Calculated properties

With LAK, we obtain for tetragonal AgLiMnAsTe4 (I-4, tetragonal) a net spin moment of 0.5 μB/atom. With HSE, we obtain for AgTlMnTe2 (F222) (at 0.5 GPa) a net spin moment of 0.0 μB/atom. With SOGGA, we obtain for trigonal Cs2LiCrH6 (P-3m1, trigonal) (AFM, alternating (10-11) planes) a net spin moment of 0.0 μB/atom. Calculations on monoclinic Na2ScTiO4 (P2/m, monoclinic) (+2.4% equibiaxial strain in (001)) with HSE yield a net spin moment of 0.1 μB/atom. Calculations on rhombohedral PtCo3Ni (R3m, rhombohedral) (+1.5% uniaxial deformation along [010], cell otherwise fixed) with HSEsol yield a net spin moment of 1.4 μB/atom. With r²SCAN, we obtain for monoclinic RhCoRu2Ni2 (Cm, monoclinic) a net spin moment of 0.8 μB/atom. Calculations on ZrMnPt2 (I-4m2) (spins parallel) with HLE17 yield a net spin moment of 0.9 μB/atom. Calculations on monoclinic BaCaMn4Sb4 (Pm, monoclinic) (constrained to the BaCaMn4Bi4 lattice) with r²SCAN yield a net spin moment of 1.7 μB/atom. Calculations on TiCoNi2Ge2 (P4mm) (on the lattice of TiPdNi2Ge2) with HSE yield a net spin moment of 0.6 μB/atom. With PBE0-1/3, we obtain for tetragonal Rb2NiBr5 (I4mm, tetragonal) a net spin moment of 0.1 μB/atom. With DFT-LDA, we obtain for tetragonal NiO (I4/mmm, tetragonal) (parallel (FM) spin order) a net spin moment of 0.0 μB/atom. With BEEF-vdW, we obtain for PtCo2 (Fd-3m) a net spin moment of 1.3 μB/atom.